When Zr2Pt2GaBi (space group I-42d) is calculated with r2SCAN, the largest shear thickness coupling k2 is 0.1 %, the largest clamped film e31f is 0.09 C/m² and the largest harvesting figure is 0.04 GPa.
We ran r2SCAN on ScTaCo2Sb2 (space group Pmn21) and found that its largest shear thickness coupling k2 is 1.6 %, its largest clamped film e31f is 0.58 C/m² and its largest harvesting figure is 1.5 GPa.
When monoclinic K1 P2 Sb1 Se6 (space group P21) is calculated with r²SCAN+rVV10 and r²SCAN, the largest shear thickness coupling k2 is 3.4 %, the largest clamped film e31f is 0.22 C/m² and the largest harvesting figure is 0.43 GPa.
When orthorhombic Al5 P3 Se3 (space group Pmm2) is calculated with r2SCAN, the largest shear thickness coupling k2 is 1.3 %, the largest clamped film e31f is 0.18 C/m² and the largest harvesting figure is 0.41 GPa.
We ran r2SCAN on tetragonal Cu1 Ge1 In1 S4 (space group I-4) and found that its largest shear thickness coupling k2 is 2.5 %, its largest clamped film e31f is 0.34 C/m² and its largest harvesting figure is 1.3 GPa.
When NiSi3P4 (space group I-42m) is calculated with r2SCAN, the largest shear thickness coupling k2 is 2.5 %, the largest clamped film e31f is 0.64 C/m² and the largest harvesting figure is 2.4 GPa.
When tetragonal strontium calcium manganese oxide Sr3CaMn2O8 (space group P4mm) is calculated with r²SCAN+U and HSE06, the largest shear thickness coupling k2 is 0.5 %, the largest clamped film e31f is 0.41 C/m² and the largest harvesting figure is 0.82 GPa.
We ran r²SCAN+rVV10 and r²SCAN on tetragonal cadmium beryllium telluride Cd3BeTe4 (space group I-42m) and found that its largest shear thickness coupling k2 is 0.3 %, its largest clamped film e31f is 0.09 C/m² and its largest harvesting figure is 0.1 GPa.
We ran r2SCAN on orthorhombic Ag2 Ge1 Mg1 S4 (space group Pmn21) and found that its largest shear thickness coupling k2 is 4.7 %, its largest clamped film e31f is 0.40 C/m² and its largest harvesting figure is 2.2 GPa.
We ran r²SCAN+rVV10 and r²SCAN on WMoSe3S (space group P-6m2) and found that its largest shear thickness coupling k2 is 0.1 %, its largest clamped film e31f is 0.11 C/m² and its largest harvesting figure is 0.09 GPa.
When GaAl2N3 (space group Cm) is calculated with r2SCAN, the largest shear thickness coupling k2 is 4.1 %, the largest clamped film e31f is 0.83 C/m² and the largest harvesting figure is 7.9 GPa.
When tetragonal barium hafnium zirconium nitride Ba2HfZrN4 (space group P4mm) is calculated with r2SCAN, the largest shear thickness coupling k2 is 0.0 %, the largest clamped film e31f is 0.01 C/m² and the largest harvesting figure is 0 GPa.
When tetragonal Ge2 O8 Sc1 Ta1 (space group I-4m2) is calculated with r2SCAN, the largest shear thickness coupling k2 is 2.7 %, the largest clamped film e31f is 0.78 C/m² and the largest harvesting figure is 4.1 GPa.
We ran r²SCAN+rVV10 and r²SCAN on HgCd3Te4 (space group I-42m) and found that its largest shear thickness coupling k2 is 0.4 %, its largest clamped film e31f is 0.10 C/m² and its largest harvesting figure is 0.1 GPa.
We ran r²SCAN+U and HSE06 on tetragonal magnesium molybdenum oxide Mg2MoO4 (space group P4122) and found that its largest shear thickness coupling k2 is 0.0 %, its largest clamped film e31f is 0.04 C/m² and its largest harvesting figure is 0 GPa.
When trigonal ordered MgTe0.5Se0.5 (space group P3m1) is calculated with r²SCAN+rVV10 and r²SCAN, the largest shear thickness coupling k2 is 5.5 %, the largest clamped film e31f is 0.33 C/m² and the largest harvesting figure is 1.6 GPa.
We ran r²SCAN+U and HSE06 on tetragonal Li2 O9 S2 V1 (space group I4cm) and found that its largest shear thickness coupling k2 is 7.3 %, its largest clamped film e31f is 0.23 C/m² and its largest harvesting figure is 1.2 GPa.
We ran r2SCAN on orthorhombic B1 S3 Tb1 (space group Pna21) and found that its largest shear thickness coupling k2 is 2.0 %, its largest clamped film e31f is 0.25 C/m² and its largest harvesting figure is 0.57 GPa.
When hexagonal yttrium copper tin sulfide Y3CuSnS7 (space group P63) is calculated with r2SCAN, the largest shear thickness coupling k2 is 5.8 %, the largest clamped film e31f is 0.58 C/m² and the largest harvesting figure is 2.4 GPa.
We ran r2SCAN on tetragonal zirconium palladium bismuth antimonide Zr3Pd4Bi2Sb2 (space group I-42m) and found that its largest shear thickness coupling k2 is 0.0 %, its largest clamped film e31f is 0.04 C/m² and its largest harvesting figure is 0.01 GPa.
We ran r2SCAN on monoclinic N10 Si7 Sr1 (space group Pc) and found that its largest shear thickness coupling k2 is 0.9 %, its largest clamped film e31f is 0.68 C/m² and its largest harvesting figure is 2.9 GPa.
We ran r2SCAN on monoclinic Ag2 S2 Se2 Si1 Sr1 (space group C2) and found that its largest shear thickness coupling k2 is 5.3 %, its largest clamped film e31f is 0.54 C/m² and its largest harvesting figure is 1.9 GPa.
We ran r²SCAN+rVV10 and r²SCAN on wurtzite-stannite Ag2HgSnS4 and found that its largest shear thickness coupling k2 is 9.5 %, its largest clamped film e31f is 0.71 C/m² and its largest harvesting figure is 4.1 GPa.
When GaAs (gallium arsenide) is calculated with r2SCAN, the largest shear thickness coupling k2 is 0.8 %, the largest clamped film e31f is 0.24 C/m² and the largest harvesting figure is 0.5 GPa.
We ran r2SCAN on Dy2Be2GeO7 (space group P-421m) and found that its largest shear thickness coupling k2 is 0.7 %, its largest clamped film e31f is 0.30 C/m² and its largest harvesting figure is 0.79 GPa.
We ran r²SCAN+rVV10 and r²SCAN on cubic ordered Mg0.25Cd0.75S (space group P-43m) and found that its largest shear thickness coupling k2 is 5.9 %, its largest clamped film e31f is 0.38 C/m² and its largest harvesting figure is 2.0 GPa.
We ran r2SCAN on cubic silver indium sulfide AgIn5S8 (space group F-43m) and found that its largest shear thickness coupling k2 is 0.5 %, its largest clamped film e31f is 0.15 C/m² and its largest harvesting figure is 0.19 GPa.
We ran r²SCAN+rVV10 and r²SCAN on ZnAl2Te2Se2 (space group P1) and found that its largest shear thickness coupling k2 is 0.4 %, its largest clamped film e31f is 0.10 C/m² and its largest harvesting figure is 0.11 GPa.
When rhombohedral magnesium manganese sulfide MgMnS2 (space group R3m) is calculated with r²SCAN and HSE06, the largest shear thickness coupling k2 is 3.2 %, the largest clamped film e31f is 0.26 C/m² and the largest harvesting figure is 1.1 GPa.
When hexagonal O9 Si3 Sr1 Ti1 (space group P-6c2) is calculated with r2SCAN, the largest shear thickness coupling k2 is 0.1 %, the largest clamped film e31f is 0.10 C/m² and the largest harvesting figure is 0.11 GPa.
We ran r2SCAN on La2MgO2Se2 (space group P-4m2) and found that its largest shear thickness coupling k2 is 1.8 %, its largest clamped film e31f is 0.33 C/m² and its largest harvesting figure is 0.73 GPa.
We ran r²SCAN+rVV10 and r²SCAN on triclinic Al2 Se3 Te1 Zn1 (space group P1) and found that its largest shear thickness coupling k2 is 0.5 %, its largest clamped film e31f is 0.11 C/m² and its largest harvesting figure is 0.16 GPa.